Calculated properties

r2SCAN run on ordered Hf0.5Zr0.5O2 (Pc, monoclinic), F_O–H_i complex, on the O site with 1 Hf + 2 Zr neighbours at a mean 2.11 Å, net spin 1 μB at charge +1 and 0 μB at charge 0, in a metastable form at charge +1 (remark: one charge is never the lowest (negative U); such barriers missed their lab check, and real ones can be far lower) finished: classical electron capture barrier at charge +1 from the configuration coordinate diagram = 0.40 eV
LAK on r2SCAN geometries run on amorphous oxide of Ga and Zn in the atomic ratio 1:1, O atom (bonded to 2 Ga and 2 Zn at 1.89 to 2.16 Å), defect-free, quenched sample 5 (remark: such values missed their lab check; a learned potential made the glass) finished: C_Q (e²qQ/h) of ¹⁷O = -3.40 MHz
PBEsol on r2SCAN geometries run on interstitial Sn in amorphous Ta3N5, charge +2, Fermi level at mid-gap, mean over cells' lowest sites (remark: not checked against measurements; a learned potential made the glass) finished: formation energy in the Sn-rich limit (bulk Sn reference) = -1.05 eV, E_sol (ref. free Sn atom) = -4.62 eV
HSE06 run on Fe substitutional at the Zr site of freestanding single-layer 1T-ZrSe2 (remark: depends on the cell's size; a hybrid suits the metal reservoir poorly; a lower bound, as the guest's own compounds aren't counted; not checked against measurements) finished: energy of formation when neutral, zirconium-rich, taking iron from its bcc crystal = 4.44 eV, energy of formation when neutral, selenium-rich, taking iron from its bcc crystal = -0.26 eV